Calculated properties

Ru (P6_3/mmc, #194), unsupported (0001) film with a thickness of 0.21 nm, made, 1 atomic layer by r²SCAN (remark: magnetic here, unlike the bulk, perhaps spuriously) => highest atom-resolved magnetic moment 2.02 Bohr magnetons, sum of local magnetic moments per 1-atom cell 2.02 Bohr magnetons
the reaction COH* → CO* + H* on Mo(111) by r2SCAN+rVV10//rev-vdW-DF2 (remark: not checked against measurements) => reaction energy at infinite separation of the adsorbed species -1.00 eV
SiF(CH3)3 adsorbed on the W (110) facet by rev-vdW-DF2 (remark: this method missed its lab check on binding energies) => harmonic ΔG_ads at 200 °C, 10 Pa 0.64 eV, harmonic ΔG_ads at 300 °C, 10 Pa 0.88 eV, harmonic ΔG_ads at 400 °C, 10 Pa 1.11 eV
fluorinated anatase TiO2(001), with 4.7 terminal F per nm², etch step HCl(g) → Cl (on 1 Ti) + H (on 1 O) (HCl splitting its H-Cl bond, starting over Ti and O), 1.28 nm² cell by r2SCAN+rVV10 (remark: not checked against measurements) => intrinsic activation energy (relative to the adsorbed reactant) 0.16 eV, ETS relative to the separated reactants -0.11 eV, transition-state energy relative to the final state, ETS − EFS 0.57 eV, largest cumulative energy rise between any state and a later one on the reaction pathway 0.16 eV
single N-for-O substitution in an amorphous oxide with cation composition In:Ga:Zn = 1:1:2, at an O site originally bonded to Ga at 1.79 Å, Ga at 1.85 Å, Zn at 1.94 Å, Fermi level at the conduction band minimum, against ½N2 and ½O2 by HISS (remark: a learned potential made the glass; not checked against measurements, and a related check on crystals missed; one site in one model) => formation energy in charge state +1 5.95 eV, formation energy in charge state -1 3.43 eV
bare Cu(111), Cl atom (bonded to Mo, and to Cu of the surface) of intact adsorbed MoO2Cl2, coverage 1.14 per nm² by RPBE ΔSCF on r2SCAN+rVV10 geometries (remark: not checked against measurements; partly dissociated, with a bond stretched by over 18%; at best metastable, as a reacted form is lower) => Cl 2p3/2 BE shift (after adding the work function of the surface without adsorbates, reference: Cl attached to Mo in MoO2Cl2 vapor) -3.12 eV
reaction CH3O* → HCHO* + H* on Si-terminated ZrSi2(021) (axes c < a < b) by harmonic transition-state theory on rev-vdW-DF2 (remark: this method missed its lab check on barriers) => log₁₀ of the forward rate constant kf (s⁻¹) at 200 °C -3.5, log₁₀ of the forward rate constant kf (s⁻¹) at 300 °C -0.8, log₁₀ of the forward rate constant kf (s⁻¹) at 400 °C 1.1, base-10 logarithm of the per-site reverse rate constant in s⁻¹ at 300 °C and unit coverages 2.3
gas-phase DEA pathway of Mo(PF3)3 with Mo(PF3)2⁻ as the ionic fragment and PF3 as the neutral fragment by r2SCAN-D4//ωB97X-D3(BJ) (remark: not checked against measurements) => thermochemical threshold at 0 K 0.90 eV